DFT results

Within GGA-PBEsol, adsorbed atomic I on the (100) surface of copper (Fm$\bar{3}$m, no. 225) (unreconstructed, with the step along [011], on the vicinal (9 -1 1) surface with terraces 11.4 Å wide, one I per 7.6 Å of step, with I at the step, bonded to 2 Cu of the step's edge and 1 Cu of the step's foot) (remark: converged only to about 0.04 eV) is found to have a change in work function (Φ − Φ$_{clean}$) of 0.03 eV.